compound & space group & case & theory & result \\
\hline
orthorhombic CsMn$_2$V$_2$O$_7$Cl (100) & Pma2 & terminated by half a plane of Mn$_2$Cl, with O beneath & r2SCAN+U & mean specific surface energy 0.78 J m-2; average of the principal surface stresses (mean of both faces, tension positive) -0.1 N/m \\
monoclinic Ba$_3$Se$_4$I$_2$ (110) & C2/c & Ba-terminated, with Se and I beneath and, on the other side, BaI-terminated, with Se beneath & r2SCAN+rVV10 & mean specific surface energy 0.53 J m-2; filled surface-state level above E$_v$ 0.15 eV; average of the principal surface stresses (mean of both faces, tension positive) 0.0 N/m \\
orthorhombic La-Rh-Cu-Zn compound La$_2$RhCuZn$_4$ (001) & Amm2 & La-terminated, with 2 Zn and Rh beneath and, on the other side, La-terminated, with 2 Zn and Cu beneath & r2SCAN meta-GGA & mean specific surface energy 1.06 J m-2; average of the principal surface stresses (mean of both faces, tension positive) 1.4 N/m \\
tetragonal Sr-Au-In-Al compound SrAu$_2$InAl (001) & P4/nmm & Au-terminated, with Sr beneath and, on the other side, terminated by 2 In, with Au beneath & r2SCAN meta-GGA & mean specific surface energy 0.94 J m-2; average of the principal surface stresses (mean of both faces, tension positive) 0.9 N/m \\
cubic Mg$_3$P$_2$ (magnesium phosphide) & Ia$\bar{3}$ & (211) face, Mg$_2$P$_2$-terminated, with MgP beneath and, on the other side, MgP-terminated, with 3 Mg beneath & r2SCAN meta-GGA & mean specific surface energy 1.10 J m-2; average of the principal surface stresses (mean of both faces, tension positive) 0.1 N/m \\
hexagonal Dy-Zn compound DyZn$_5$ (10$\bar{1}$1) & P6/mmm & Zn-terminated, with Zn and DyZn$_2$ beneath and, on the other side, Zn-terminated, with DyZn$_2$ beneath & r2SCAN meta-GGA & mean specific surface energy 1.41 J m-2; average of the principal surface stresses (mean of both faces, tension positive) 1.5 N/m \\
cubic V-Fe compound V$_3$Fe (111) & Pm$\bar{3}$n & terminated by 3 V, with Fe beneath and, on the other side, Fe-terminated, with 3 V beneath & r2SCAN meta-GGA & mean specific surface energy 2.92 J m-2; average of the principal surface stresses (mean of both faces, tension positive) 1.8 N/m \\
tetragonal Mn-Cu compound MnCu$_3$ (101) & I4/mmm & terminated by half a plane of Cu, with Mn beneath and, on the other side, terminated by half a plane of Cu, with Cu and Cu beneath & r2SCAN meta-GGA & mean specific surface energy 1.87 J m-2; average of the principal surface stresses (mean of both faces, tension positive) 1.4 N/m \\
trigonal SrAlSiH (10$\bar{1}$0) & P3m1 & AlH-terminated, with Si beneath and, on the other side, Sr-terminated, with Si beneath & r2SCAN meta-GGA & mean specific surface energy 0.99 J m-2; energy of the lowest unoccupied surface state below the CBM 0.15 eV; average of the principal surface stresses (mean of both faces, tension positive) 1.2 N/m \\
tetragonal Ca-Pt-Al compound CaPt$_2$Al$_2$ (101) & I4/mmm & Al-terminated, with Pt beneath and, on the other side, Ca-terminated, with Al beneath & r2SCAN meta-GGA & mean specific surface energy 1.35 J m-2; average of the principal surface stresses (mean of both faces, tension positive) 0.8 N/m \\
YB2C2 & P4/mbm & (101) surface, ending in Y over BC and, on the other side, ending in BC over BC & r2SCAN meta-GGA & mean specific surface energy 1.91 J m-2; average of the principal surface stresses (mean of both faces, tension positive) 1.5 N/m \\
Cu₃Fe₂MgO₈ (01-12) surface & R-3m, rhombohedral & outermost layer a half-occupied layer of Fe, subsurface CuMgO₄ and, on the other side, outermost layer a half-occupied layer of Fe, subsurface Cu₂O₄ & r2SCAN meta-GGA & mean specific surface energy 1.26 J m-2; average of the principal surface stresses (mean of both faces, tension positive) 2.7 N/m \\
Sr$_2$ZnGe$_2$O$_7$ melilite (110) & - & Sr-terminated, with 2 O beneath and, on the other side, GeO-terminated, with 2 O beneath & r2SCAN meta-GGA & mean specific surface energy 1.07 J m-2; filled surface-state level above E$_v$ 0.24 eV; energy of the lowest unoccupied surface state below the CBM 0.37 eV; average of the principal surface stresses (mean of both faces, tension positive) -0.3 N/m \\
orthorhombic Ru$_6$ZnSi$_5$ (ruthenium zinc silicide) & Immm & (001) face, Ru$_2$ZnSi-terminated, with Ru$_2$Si$_2$ beneath and, on the other side, Ru$_2$Si$_2$-terminated, with Ru$_2$Si$_2$ beneath & r2SCAN meta-GGA & mean specific surface energy 1.91 J m-2; average of the principal surface stresses (mean of both faces, tension positive) 3.9 N/m \\
G-phase Ti$_6$Co$_7$Al$_{16}$ (100) & - & terminated by 4 Al, with Ti beneath and, on the other side, terminated by 4 Al, with Ti$_4$Co$_3$ beneath & r2SCAN meta-GGA & mean specific surface energy 2.19 J m-2; average of the principal surface stresses (mean of both faces, tension positive) 1.2 N/m \\
MgAu2Ga & P63/mmc & (0001) surface, ending in Mg over Au and, on the other side, ending in Au over Ga & r2SCAN meta-GGA & mean specific surface energy 1.02 J m-2; average of the principal surface stresses (mean of both faces, tension positive) 0.3 N/m \\